According to r²SCAN+rVV10, a Ga atom (bonded to 3 F, and to Cu of the surface) of intact adsorbed GaF3 on bare Cu(111) surface (θ = 1.14 nm⁻²) has a min. Ga-F bond distance of 1.74 Å, a longest Ga-F bond distance of 1.87 Å, a bond length between adsorbate Ga and surface Cu of 2.35 Å and a height along the surface normal, measured from the adsorbate-free slab's topmost heavy atom of 2.1 Å.